1. α-cristobalite SiO2(101) with 4.9 single silanols per nm², band of the O-H stretch of weakly hydrogen-bonded OH bonded to Si (one mode per cell) at the reacting site after the step O-H* + SiH3(NiPr2) → O-SiH3* + HNiPr2, 1.6 nm² cell: rev-vdW-DF2 (remark: the product may have lower forms) bond length averaged over the stretching bonds 0.976 Å
2. layered hexagonal GaN alloyed with Zn and Ti (4.17% and 4.17% of the cation sublattice, respectively), flat layers imposed, fully relaxed, single Ga$_{44}$Zn$_{2}$Ti$_{2}$N$_{48}$ SQS: DFT-r2SCAN (remark: the same calculation in HSE06 missed its lab check) theoretical energy gap (counting any defect levels) 1.93 eV
3. S substituting for Mo at the coincidence interface of tetragonal MoSi2(110) with Si-terminated 3C-SiC(111), one solute atom per 0.71 nm², matched at 4:9 surface cells, rotated by 0.1°, SiC strained by -2% and -2.3%: DFT-PBEsol (remark: not checked against measurements; an idealized interface, with no sites tried inside the SiC; the solute relaxes over 1 Å off that site) min E$_{seg}$ vs. substitutional solute in bulk MoSi$_{2}$ (E$_{seg}$ < 0: segregation favored) -3.55 eV
4. CH$_{3}$C(O)O* → CH$_{2}$C(O)O* + H* on Mo(321): RPBE//rev-vdW-DF2 (remark: not checked against measurements) reaction energy with each species adsorbed separately 0.30 eV